Co3Ga (I4/mmm) was studied in DFT (LDA), where its net spin moment equals 0.85 μB/atom.